[DFT (r2SCAN)] ZnInGaO4 (R3m, #160), substitutional Au impurity at the Ga site, ordered cell, neutral defect: displacement of Au from the lattice site = 0.33 Å
[DFT (r2SCAN)] ZnO, substitutional Au impurity at the Zn site, net charge -1, off-centre Au in the optimised geometry: displacement of Au from the lattice site = 0.73 Å
[DFT (r2SCAN)] 3C-SiC (F-43m, #216), substitutional Au impurity at the Si site, neutral charge state, spin magnetic moment 3 μB: displacement of Au from the lattice site = 0.00 Å